First-principles data

HISS+SOC run on AlSc2In2N5 (Imm2) finished: calculated smallest valence-to-conduction band gap at the same k-point = 3.382 eV
HISS+SOC run on Hg₂SeTe (P3m1) (remark: doubtful: the k-points may have missed a band edge, or a crossing of bands) finished: calculated smallest valence-to-conduction band gap at the same k-point = 0.344 eV
GFN1-xTB (tight binding) run on SiGe (P3m1), +1.5% biaxial strain parallel to (0001) finished: calculated smallest valence-to-conduction band gap at the same k-point = 0.915 eV
HSE06 run on Ca2AuN (R-3m), on the lattice of Ba2AuN finished: calculated smallest valence-to-conduction band gap at the same k-point = 1.314 eV
HSE06 run on Ba₂ZnSeO₆ (Fm-3m), -1.2% biaxial strain parallel to (001) finished: calculated smallest valence-to-conduction band gap at the same k-point = 1.434 eV, energy relative to the unstrained structure = 1.564 meV atom⁻¹, ⟨σ∥⟩ (tension positive) = -1.640 GPa
RS-DDH run on rock-salt MgSe (Fm-3m), -3% uniaxial strain along [111], other dimensions held finished: calculated smallest valence-to-conduction band gap at the same k-point = 3.612 eV [measured: unstrained MgSe (zincblende, F-43m): band gap = 4.0 eV]
B1WC run on PdTl2Br6 (Fm-3m) finished: calculated smallest valence-to-conduction band gap at the same k-point = 1.351 eV
PBEsol run on Cd₂ZnS₂Se (Imm2) finished: calculated smallest valence-to-conduction band gap at the same k-point = 1.033 eV
r2SCANh run on calcium aluminum bismuth oxide Ca₂AlBiO₆ (I4/m), lattice fixed to that of Sr₂AlBiO₆ finished: calculated smallest valence-to-conduction band gap at the same k-point = 2.314 eV
PBEsol run on scandium gallium yttrium nitride ScGaY₂N₄ (Cmmm) finished: calculated smallest valence-to-conduction band gap at the same k-point = 0.527 eV
HSE06 run on n = 3 Ruddlesden–Popper Sr₄Ti₃O₁₀, +1% biaxial strain parallel to (001) finished: calculated smallest valence-to-conduction band gap at the same k-point = 3.637 eV
HSE03 run on magnesium silver indium telluride MgAgInTe₃ (Cm) finished: calculated smallest valence-to-conduction band gap at the same k-point = 1.044 eV, GH = 13.63 GPa, E_VRH = 36.50 GPa, ν (Hill average) = 0.339, polycrystalline longitudinal elastic wave velocity vl = 3.313 km s⁻¹, polycrystalline transverse sound velocity = 1.636 km s⁻¹
GLLB-SC run on Sr3PBr3 (Pm-3m) finished: calculated smallest valence-to-conduction band gap at the same k-point = 3.536 eV
DD-RSH-CAM run on Rb₂ZnGeSe₄ (I-42m), -1% biaxial strain parallel to (100) finished: calculated smallest valence-to-conduction band gap at the same k-point = 3.731 eV
DD-r2SCANH run on Li₂Al₂Se₃Te (C2) finished: calculated smallest valence-to-conduction band gap at the same k-point = 4.213 eV
PBEsol run on CsMgSbBr₆ (P312) finished: calculated smallest valence-to-conduction band gap at the same k-point = 3.060 eV